Computed values

When MgCuGaAl₃O₈ (space group R3m) is calculated with DFT (PBE) (remark: doubtful), the DOS within ~0.4 eV of EF is 0.235 states/eV per atom and the spin polarization near the Fermi level is -76.10 %.
We ran MACE-MPA-0 (machine-learned potential) on Y2ScGaN4 (space group R3m) and found that its minimum optical phonon frequency ω_min at the Γ point (imaginary modes negative) is 69.03 cm⁻¹.
When Pb₄SeTe₃ (space group R-3m) is calculated with DFT (PBE), the atomic volume is 34.0 A^3/atom.
We ran DFT (PBEsol) on RuV₃O₈ (space group Pmmm) and found that its ΔHf is -2.13 eV atom⁻¹.
We ran DFT (PBEsol) on Ti₄C₃ (space group R-3m) (+3% (10-10) biaxial strain) and found that its atomic volume is 12.5 A^3/atom.
We ran DFT (PBEsol) on GdCuInO4 (space group I4mm) (remark: doubtful) and found that its DOS within ~0.2 eV of EF is 0.105 states/eV per atom and its spin polarization near the Fermi level is 4.15 %.
When HfZrTi₂O₈ (space group I-4) is calculated with MACE-MPA-0 (machine-learned potential), the atomic volume is 11.0 A^3/atom.
We ran PET-MAD-S 1.6 (machine-learned potential) on SrPbHfTiO₆ (space group Pmm2) (uniaxial strain ∥ [100]: -3.6%) and found that its atomic volume is 13.2 A^3/atom.
When a two-dimensional structure of Hf₆S₁₀TeSe (+1% equibiaxial in-plane strain) is calculated with HSE06 hybrid DFT, the EA is 4.76 eV.
We ran DFT-LDA on α-lead tin fluoride (space group P4/nmm) and found that its atomic volume is 15.1 A^3/atom.
When La3AlGe (space group Pm-3m) is calculated with PET-OMat-S (machine-learned potential), the atomic volume is 37.5 A^3/atom.
We ran PET-OMAD-S (machine-learned potential) on Ti₄HfCN₄ (space group R3m) (-2.25% (0001) biaxial strain) and found that its atomic volume is 9.6 A^3/atom.